{"formula": "Ta2WOs", "sg": "Fm-3m", "xc": "DFT-r2SCAN", "net spin moment [Bohr magnetons per atom]": 0.00}
{"formula": "Cd1 Hg2 S1 Te2", "sg": "Cmc2_1", "case": "Zn in an interstitial position", "xc": "r2SCAN+rVV10", "remark": "with one Hg atom pushed out of its site", "single-Zn insertion potential [V]": -0.19, "relaxation volume of one Zn interstitial [Å^3]": 7.5}
{"formula": "NbBS", "sg": "R-3m", "xc": "r2SCAN+rVV10", "rigidity modulus [GPa]": 53, "Young modulus [GPa]": 130}
{"formula": "Bi3 S6 Te1", "sg": "P2_1/m", "xc": "DFT (LDA)", "rigidity modulus [GPa]": 18, "Young modulus [GPa]": 47}
{"formula": "Bi2 Se1", "sg": "P-3m1", "xc": "r2SCAN+rVV10", "mean atomic volume [Å³ per atom]": 31.8}
{"formula": "Ga1 Ge1 Ti6", "sg": "P-6m2", "case": "(0001) facet", "xc": "RPBE", "remark": "on the Ti3Ga side of (0001), with the saddle 0.28 eV below the gas", "dissociative adsorption barrier of gas-phase H2O (RPBE) [eV]": 0.00}
{"formula": "Li3BS3 (lithium orthothioborate)", "sg": "Pnma", "xc": "DFT-r2SCAN", "compression modulus [GPa]": 28}
{"formula": "SbO(AsO4)", "sg": "P212121", "xc": "an optimally tuned hybrid (PBE-based, with a spin-orbit correction)", "calculated difference between the minimum direct gap and the fundamental gap with the optimally tuned hybrid functional [eV]": 0.02}
{"formula": "Au2 S3 Sn1 Te1 Zn1", "sg": "Cm", "xc": "DFT-HSE06", "calculated band-gap energy [eV]": 0.28}
{"formula": "ordered In1.9375Ga0.0625O3", "sg": "R3", "xc": "r2SCANh", "calculated band-gap energy [eV]": 2.69}
{"formula": "In2 Se2 Te1", "sg": "I4_1md", "xc": "r2SCAN+rVV10", "density [g cm⁻³]": 5.05, "decomposition energy ΔE_d (compound minus competing phases) [meV per atom]": 9, "cohesive energy of the solid [eV/atom]": 3.22}
{"formula": "Nd2Ta2O7Cl2", "sg": "C2/m", "xc": "DFT-HSE06", "remark": "4f levels left out", "calculated smallest valence-to-conduction band separation at the same k-point [eV]": 4.69, "calculated band gap including spin-orbit coupling [eV]": 4.62}
{"formula": "MnHf14ZrO32", "sg": "P1", "xc": "DFT-r2SCAN", "compression modulus [GPa]": 217}
{"formula": "TbB3O6 (terbium metaborate)", "sg": "Pbcn", "xc": "r2SCAN (on a learned potential's structures, which DFT didn't relax again where its forces were small, with any size correction from that potential's own relaxations)", "diffusion barrier of interstitial copper along the most favourable path [eV]": 0.314}
{"formula": "Cu3 In1 Te4", "sg": "P-4m2", "xc": "r2SCAN+rVV10", "rigidity modulus [GPa]": 14, "Young modulus [GPa]": 40}
{"formula": "Cu2 Hf1 Sn1", "sg": "Fm-3m", "case": "(110) facet", "xc": "DFT-r2SCAN", "E_ad (intact N2, r2SCAN) [eV]": -0.84}
{"formula": "WSeS (tungsten sulfoselenide)", "sg": "P-3m1", "xc": "optB88-vdW", "mean atomic volume [Å³ per atom]": 19.8}
{"formula": "Ge1 Se4 Zn2", "sg": "I-42m", "xc": "DFT-HSE06", "calculated smallest valence-to-conduction band separation at the same k-point [eV]": 2.53}
{"formula": "Ti7NbV16O32", "sg": "I-42m", "xc": "r2SCAN+U", "enthalpy of formation [eV/atom]": -2.64}
{"formula": "As2 Rb1 Re3", "sg": "C2/m", "xc": "DFT-PBEsol", "surface energy of the most stable facet and termination [J/m^2]": 0.20, "work function Φ for the most stable facet and termination [eV]": 1.37}
{"formula": "Ag1 As2 In3 S2", "sg": "P-4m2", "case": "(114) facet", "xc": "r2SCAN+rVV10", "ionization potential (semilocal DFT) [eV]": 5.31, "electron affinity (semilocal DFT) [eV]": 5.12}
{"formula": "Cs8FeAu8I16Br7", "sg": "P1", "xc": "r2SCAN+rVV10", "max. atomic moment [μ_B]": 3.37, "magnetization [T]": 0.03, "modulus of the electron spin polarization P(E_F) [%]": 5, "ferromagnetic stabilization energy relative to the lowest competing magnetic order [meV per magnetic atom]": 11}
{"formula": "wolframite-type ScTaO4", "sg": "P2/c", "xc": "DFT-HSE06", "enthalpy of formation [eV/atom]": -3.34}
{"formula": "Cu3 Sb1 Se3", "sg": "Pnma", "xc": "DFT-HSE06", "calculated smallest valence-to-conduction band separation at the same k-point [eV]": 1.52}
{"formula": "c-boron nitride", "case": "C substitutional on N", "xc": "the study of a defect (r2SCAN, along one configuration coordinate)", "Huang-Rhys factor of the defect": 6.0, "width of the acceptor-related luminescence band at room temperature [eV]": 0.772}
{"formula": "CuV2O6 (copper metavanadate)", "sg": "P-1", "case": "(10-1) facet", "xc": "DFT-r2SCAN", "E_vac − E_VBM [eV]": 7.41}
{"formula": "Ir1 Rb1 S2", "sg": "R-3m", "case": "(10-17) facet", "xc": "DFT-r2SCAN", "specific surface energy [J/m^2]": 0.57}
{"formula": "N6 W5", "sg": "P6_3/mcm", "case": "neutral N vacancy defect, N-rich", "xc": "DFT-r2SCAN", "energy of formation [eV]": 3.09}
{"formula": "As3 W2", "sg": "C2/m", "xc": "r2SCAN+rVV10", "net spin moment [Bohr magnetons per atom]": 0.00}
{"formula": "N1 Sc1 Ti2", "sg": "Cmmm", "case": "O in an interstitial position", "xc": "DFT-r2SCAN", "binding energy (BE) of one additional O atom [eV]": 5.61, "relaxation volume of one O interstitial [Å^3]": 1.9, "net cell magnetic moment change ΔM for one added O atom [μ_B]": 0.00}
{"formula": "Ag2 Cu1 P1 S4", "sg": "Pmn2_1", "xc": "DFT-r2SCAN", "rigidity modulus [GPa]": 20, "Young modulus [GPa]": 55}
{"formula": "Ge1 Rh1 Zr1", "sg": "Pnma", "case": "(101) facet", "xc": "DFT-r2SCAN", "specific surface energy [J/m^2]": 1.84}